First-principles data

With DFT (PBEsol), we obtain for orthorhombic SnGeSi4 (010) in No. 44 (18.0 Å film, hydrogen-capped) a γ (relative to bulk and molecular H2) of 0.190 J m⁻².
With PBE+D3, we obtain for a neutral silicon vacancy (site 7 of 7) in monoclinic Si7C3 in No. 8 (30-atom cell, Si-rich) (remark: doubtful: it includes the strain energy of another functional's geometry) a defect formation energy of -0.91 eV.
With DFT (PBE), we obtain for rhombohedral Sb2Se2Te in No. 160 a calculated energy band gap of 0.32 eV.
With DFT (PBE), we obtain for tetragonal Mg2SnSiN4 (100) in No. 82 (11.8 Å film) an average nearest-neighbor distance ⟨d_NN⟩ of 1.877 Å, an extent of the slab's atomic coordinates along the surface normal of 11.11 Å and a shortest interatomic distance of 1.725 Å.
Calculations on chlorine incorporated on the oxygen sublattice (site 2 of 4) in monoclinic MgZnW2O8 in No. 3 (1 in 16) with DFT (PBEsol) (remark: doubtful: it includes the strain energy of another functional's geometry) yield a substitutional energy of 3.93 eV.
With EAM (force field), we obtain for trigonal PtNiCuAl2 in No. 156 a bulk modulus B of 109 GPa.
Calculations on tetragonal W4Mo3 (001) in No. 139 (11.0 Å film) with MACE-MPA-0 (machine-learned potential) yield a surface energy per unit area of 4.03 J m⁻².
Calculations on rhombohedral GaAl4As3Sb2 in No. 160 with MACE-MPA-0 (machine-learned potential) yield a formation energy of -0.30 eV per atom.
Calculations on neutral tellurium on the selenium site (site 1 of 2) in monoclinic CsRbTeSe4 in No. 8 (28-atom cell, from the pure elements) with PET-MAD-S 1.6+D3(BJ) (machine-learned potential) yield a defect formation energy of 0.20 eV.
Calculations on a neutral zinc self-interstitial in monoclinic MnZnS2 in No. 8 (32-atom cell, from the pure elements) with AM05 (remark: doubtful: it includes the strain energy of another functional's geometry) yield a defect formation energy of 1.80 eV.
Calculations on a neutral gallium vacancy (site 4 of 4) in trigonal Ga4Al2N5P in No. 156 (36-atom cell) with DFT (PBE) (remark: doubtful) yield an average DOS within approximately ±0.4 eV of the Fermi level of 0.183 states/eV per atom.
With PET-OMAD-S+D3(BJ) (machine-learned potential), we obtain for trigonal AlBN2 (11-20) in No. 156 (8.6 Å film) a surface energy per unit area of 1.43 J m⁻².